First-principles data

Formula; Space group; Functional; Result
Ca1 Cu1 Ir1; Imma, orthorhombic; r²SCAN; "elastic constant C44 58.5 GPa; elastic constant C55 68.3 GPa; elastic constant C66 41.5 GPa"
Ni1 Ru2 Sc3; Cmmm, orthorhombic; r²SCAN; "elastic constant C44 52.7 GPa; elastic constant C55 54.3 GPa; elastic constant C66 79.0 GPa"
Ga2 Pd2 Sr1; P4/nmm, tetragonal; r²SCAN; "elastic constant C11 125 GPa; elastic constant C12 55.4 GPa; elastic constant C13 79.8 GPa; elastic constant C33 107 GPa; elastic constant C44 30.9 GPa; elastic constant C66 9.3 GPa"
B2 Ba1 O6 Zn2; P1̄, triclinic; r²SCAN; "elastic constant C45 2.8 GPa; elastic constant C46 2.2 GPa; elastic constant C56 3.1 GPa"
Cu3SnSe3S; Cm; r²SCAN; "elastic constant C11 108 GPa; elastic constant C12 41.5 GPa; elastic constant C13 61.4 GPa; elastic constant C22 112 GPa; elastic constant C23 60.1 GPa; elastic constant C33 92.5 GPa"
Mn1 Nb1 Ti3; C2/m, monoclinic; r²SCAN; "elastic constant C11 228 GPa; elastic constant C12 99.7 GPa; elastic constant C13 108 GPa; elastic constant C22 256 GPa; elastic constant C23 103 GPa; elastic constant C33 202 GPa"
Nb3 Ta4 W2; C2/m, monoclinic; r²SCAN; elastic constant C46 1.7 GPa
potassium tetraperoxochromate(V) (K₃Cr(O₂)₄); I4̄2m, tetragonal; r²SCAN; "elastic constant C11 90.1 GPa; elastic constant C12 27.6 GPa; elastic constant C13 19.2 GPa; elastic constant C33 60.7 GPa; elastic constant C44 15.9 GPa; elastic constant C66 17.2 GPa"